crystal & space group & case & functional & result \\
\hline
Si2CN4 & Aea2 & Au on C's site & DD-RSH-CAM & shortest Au–N bond length, q = 0 1.84 angstrom; off-center distance of the Au dopant, charge state 0 0.49 angstrom; shortest Au–N bond length, q = -1 1.85 angstrom; off-center distance of the Au dopant, charge state -1 0.60 angstrom; shortest Au–N bond length, q = -2 1.91 angstrom; off-center distance of the Au dopant, charge state -2 0.58 angstrom \\
wurtzite InN & P63mc & interstitial Au & DD-RSH-CAM & shortest Au–N bond length, q = +1 2.01 angstrom \\